PBEsol gives Al2Ga2As3Sb in Cmm2, #35 (uniaxial [010] strain of +3%) (remark: without LO-TO splitting) a highest phonon wavenumber at q = 0 (without LO–TO splitting) of 347 cm^-1.